Calculated properties

* hexagonal La$_2$O$_3$(0001) hydroxylated to 10.0 OH groups/nm², Zr atom (in C9H17N2Zr; bonded to 2 N and 5 C, and to 2 O of the surface) of the adsorbed product of the step O-H* + ZrCp(NMe2)3 → O-Zr(C5H5)(NMe2)2* + HNMe2, surface concentration Γ = 0.83 nm⁻²: HSE06 ΔSCF on r2SCAN+rVV10 geometries (remark: not checked against measurements; one of several forms of this termination; the surface is metastable, as it has a lower form; the product may have lower forms; a little less sure, as it converged slowly; less sure for a transition metal in a compound) core-level Zr 3d5/2 binding-energy shift (relative to Zr bonded to 3 N and 5 C in gaseous ZrCp(NMe2)3) -0.94 eV
* wet-etch step in which H$_2$SO$_4$ in water breaks the In-P bond of the InP cluster model In(OH)$_2$(H$_2$O)-PH$_2$, with 3 extra waters treated explicitly, 1 mol L⁻¹ preassembled etchant, metal first coordinates the incoming group: PBE0-D3(BJ)/SMD//B3LYP-D4 (remark: this method missed its lab check; includes the metal's uptake of water; the metal may hold too few waters) Gibbs energy of the reactant complex relative to the separated reactants (25 °C) -81.1 kJ/mol, Gibbs energy of the first transition state relative to the separated reactants (In-O forms, 25 °C) -64.6 kJ/mol, Gibbs energy of the first intermediate relative to the separated reactants (with the bond whole and a new group other than water on the metal, 25 °C) -91.8 kJ/mol, Gibbs energy of the second transition state relative to the separated reactants (2 H transfers, 25 °C) -13.3 kJ/mol, Gibbs energy of the second intermediate relative to the separated reactants (with the bond whole and a new group other than water on the metal, 25 °C) -58.8 kJ/mol, Gibbs energy of the third transition state relative to the separated reactants (In-P breaks, 25 °C) -24.4 kJ/mol
* an adlayer of CH3C on Al/Ir-terminated IrAl(110), 1.02 nm² cell: optB88-vdW//rev-vdW-DF2 (remark: not checked against measurements) mean formation energy per adsorbate (9.8 per nm², against CH4(g) and H2(g)) 2.55 eV
* vacuum-separated ZrO$_2$ (100) slab containing 7 cation layers and constructed from the monoclinic structure (space group P21/c), zero adsorbate coverage: HSE06 on r2SCAN+rVV10 geometries (remark: not checked against measurements; the k-mesh can miss a band edge) ionisation energy (face with the higher vacuum level) 8.21 eV, ionisation energy (face with the lower vacuum level) 7.90 eV, electron affinity (face with the higher vacuum level) 3.23 eV, electron affinity (face with the lower vacuum level) 2.92 eV, theoretical band gap (counting any surface states) 4.98 eV
* gas-phase reaction Ta(OEt)5 → Ta(OH)(OEt)4 + C2H4: transition-state theory on ωB97M(2)//PBE0-D3(BJ) (remark: not checked against measurements) log10 of the high-pressure rate constant in s⁻¹ (200 °C) -15.1, log10 of the high-pressure rate constant in s⁻¹ (300 °C) -10.1, log10 of the high-pressure rate constant in s⁻¹ (400 °C) -6.5
* the gas-phase reaction Si2H6 + H2O → SiH2(SiH3)(OH) + H2: transition-state theory on ωB97M(2)//PBE0-D3(BJ) (remark: not checked against measurements; the barrier from the reactants' complex may be much higher) log10 of the rate per molecule in s⁻¹ under 100 Pa of the co-reactant (200 °C) -14.2, log10 of the rate per molecule in s⁻¹ under 100 Pa of the co-reactant (300 °C) -11.2, log10 of the rate per molecule in s⁻¹ under 100 Pa of the co-reactant (400 °C) -9.0
* 180-degree domain wall on (11$\bar{2}$0) in R3c-phase LiTaO$_3$, Y wall, -3% biaxial strain perpendicular to the polar axis: DFT (PBEsol) wall width 2ξ of a tanh profile 2.7 Å
* (101)-oriented alpha-cristobalite SiO$_2$ with a silanol number of 4.9 OH/nm2 (all single silanols), reaction O-ZrCl3* + H → O-ZrCl2* + HCl (ligand's removal by a hydrogen atom; following O-H* + ZrCl4 → O-ZrCl3* + HCl; the grafted Zr is bonded to one O and one OH of the surface), simulation cell of area 1.63 nm²: HSE06-D3(BJ)//r2SCAN+rVV10 (remark: not checked against measurements; no other adsorption site was searched) adsorption energy before reaction (negative if bound) -0.02 eV
* the reaction C2H4* → 2 CH2* on Ru(0001): optB88-vdW//rev-vdW-DF2 (remark: not checked against measurements) reaction energy (each species adsorbed separately) -0.03 eV
* asymmetric 40.5° grain boundary (5 -14 3)/(-5 -13 6) (Σ23) in bcc Mo: r2SCAN meta-GGA excess volume per area 0.23 Å, shortest Mo-Mo distance 2.42 Å
* monoclinic HfO2 [P21/c], W on Hf's site, charge +1, spin 1/2, about C1 symmetry, nucleus: W with 7 O at 1.91 to 2.21 Å, part of the defect and with the most spin: HSE06 hybrid DFT (remark: transition-metal guests' couplings missed their lab check; the orbital term is left out, and may be large; the isotropic part lacks core polarization; in a test radical the isotropic part was over 25% off the all-electron value) axial ¹⁸³W hyperfine coupling b (A∥ = a + 2b) 37.5 MHz
* gaseous InMe2(CF3), name: dimethyl(trifluoromethyl)indium: ωB97X-D3(BJ) Hirshfeld charge on the In atom 0.61 e, Hirshfeld charge on each methyl ligand -0.15 e, Hirshfeld charge on the trifluoromethyl ligand -0.30 e
* beta-Ga$_2$O$_3$ [C2/m], Si$_{Ga}$–C$_{O}$, lowest-energy configuration for each charge state: DD-r2SCAN (remark: the supercell may bias an open shell's anisotropy; not checked against measurements) lowest principal value of the elastic dipole (positive if it expands the crystal) (charge 0) -4.8 eV, middle principal value of the elastic dipole (positive if it expands the crystal) (charge 0) 0.6 eV, highest principal value of the elastic dipole (positive if it expands the crystal) (charge 0) 4.1 eV
* substitutional Re on the W site in freestanding 2H-WTe$_2$ monolayer: r2SCAN+rVV10 + SOC (remark: such values missed their lab check) transition level above valence band (+1/0) 0.33 eV, transition level below conduction band (+1/0) 0.53 eV, transition level relative to the vacuum level (+1/0) -4.26 eV, transition level above valence band (0/-1) 0.91 eV, transition level below conduction band (0/-1) -0.05 eV, transition level relative to the vacuum level (0/-1) -3.68 eV
* clean (110) surface of tungsten, reaction Ru(EtCp)2 → C14H17Ru* + H* (by C-H scission; Ru(EtCp)2 = bis(ethylcyclopentadienyl)ruthenium) at a full inhibitor layer of butylphosphonic acid (bound by BuPO3H2 → PC4H10O3* + ½ H2; 5.4 per nm²), supercell area of 1.48 nm²: rev-vdW-DF2//r2SCAN+rVV10 (remark: not checked against measurements; a structure isn't fully relaxed; from a constrained structure, not a true saddle; the inhibitors move aside, over an unknown barrier) transition-state energy (relative to the separated reactants) 6.05 eV, activation barrier (from the adsorbed state) 6.54 eV, shift of the transition-state energy by the inhibitor (inhibited less uninhibited surface, each at its best site) 9.50 eV
* the transition state of the gas-phase protolysis ScCl3 + N2H4 → Sc(NH2NH)Cl2 + HCl, singlet path: ωB97X-D3(BJ) magnitude of the imaginary frequency 77 cm-1, total Hirshfeld charge on the first reactant's atoms -0.10 e